compound	space group	case	theory	result
BiNa2KO4	I-42m	-	HSE	electron effective mass m* 0.56 mₑ
CaLa2Ga3	P4/mmm	-1.2% uniaxial strain along [001]	HSE	softest optical mode frequency at q = 0 (negative if unstable) 56.35 cm^-1